We ran GGA-PBE on orthorhombic Na₃Li₂Mn₆P₆ (Cmm2, #35) and found that its net magnetisation μ0M calculated with the PBE functional is 0.00 T.